DFT results

Task: estimate the PBEsol on HSE06 geometries result for Si on C's site in 4H-SiC [P63mc] (4H polytype, charge +1, spin 1/2, on the quasi-cubic site of C, about C1 symmetry).
Answer: N↑ − N↓ summed over all C atoms 0.57 electrons and N↑ − N↓ summed over all Si atoms 0.43 electrons